According to rVV10, C14H18Cu2Cl4N2 (C2/m, monoclinic) (remark: without LO-TO splitting) has an ω_max(Γ) of 3116 cm^-1.
According to r2SCAN meta-GGA, L12 PtCu3 (remark: without LO-TO splitting) has an ω_max(Γ) of 237 cm^-1.
At the DFT (PBEsol) level, Ti2Mo2C3N (R-3m, rhombohedral) (remark: without LO-TO splitting) shows an ω_max(Γ) of 705 cm^-1.
At the MACE-MPA-0 (machine-learned potential) level, Hf4CrAlN2 (P-6m2, hexagonal) (remark: without LO-TO splitting) shows an ω_max(Γ) of 379 cm^-1.
According to SevenNet-0 (machine-learned potential), Mg2Au3Ag4 (C2/m) (remark: without LO-TO splitting) has an ω_max(Γ) of 201 cm^-1.
At the DFT (PBEsol) level, Cs2SnF4I2 (I4/mmm, tetragonal) (remark: without LO-TO splitting) shows an ω_max(Γ) of 497 cm^-1.
According to SevenNet-0 (machine-learned potential), Pd8Sn3 (C2/m, monoclinic) (remark: doubtful: it relaxed to a cell whose proportions differ from the given one's by over 8%; without LO-TO splitting) has an ω_max(Γ) of 161 cm^-1.
According to MACE-MPA-0 (machine-learned potential), Rb2InBiI6 (R3, rhombohedral) (remark: without LO-TO splitting) has an ω_max(Γ) of 105 cm^-1.
At the SevenNet-l3i5 (machine-learned potential) level, Co3Pt2Ni (P3m1) (remark: without LO-TO splitting) shows an ω_max(Γ) of 338 cm^-1.
At the DFT (PBEsol) level, VTaFe4 (F-43m, cubic) (remark: doubtful; without LO-TO splitting) shows an ω_max(Γ) of 373 cm^-1.
At the vdW-DF-C09 level, LiVRhTl (F-43m, cubic) (remark: without LO-TO splitting) shows an ω_max(Γ) of 432 cm^-1.
According to PBEsol+U, a sheet of ZnCl2 (remark: without LO-TO splitting) has an ω_max(Γ) of 279 cm^-1.
At the PET-OMat-S (machine-learned potential) level, Ti3Ag2Al (P4/mmm, tetragonal) (remark: without LO-TO splitting) shows an ω_max(Γ) of 318 cm^-1.
According to PBEsol+D3, AgCuS (Cmcm, orthorhombic) (biaxially strained by -1% in the (001) plane) (remark: doubtful: it relaxed to a cell whose proportions differ from the given one's by over 8%; without LO-TO splitting) has an ω_max(Γ) of 356 cm^-1.
According to DFT (PBEsol), Zr2CdC (P63/mmc, hexagonal) (remark: without LO-TO splitting) has an ω_max(Γ) of 581 cm^-1.
According to PET-OMAD-S+D3(BJ) (machine-learned potential), Ga5Al2As5Sb2 (R3m, rhombohedral) (remark: without LO-TO splitting) has an ω_max(Γ) of 369 cm^-1.